r2SCAN gives KMn4SbO7 in Cmc21, #36 a computed gap between filled and empty bands at the mesh's k-points, which can be wider than the band gap (0 if under 0.1 eV) of 0.44 eV.

PBE predicts that V2Al5Ge5 in Cmcm, #63 has a computed gap between filled and empty bands at the mesh's k-points, which can be wider than the band gap (0 if under 0.1 eV) of 0.00 eV.

PBE+U gives Mg2CrMn2O8 in Pmn21, #31 a computed gap between filled and empty bands at the mesh's k-points, which can be wider than the band gap (0 if under 0.1 eV) of 1.29 eV.

r2SCAN predicts that Ba4Ti2MnO10 in I4/mmm, #139 has a computed gap between filled and empty bands at the mesh's k-points, which can be wider than the band gap (0 if under 0.1 eV) of 0.00 eV.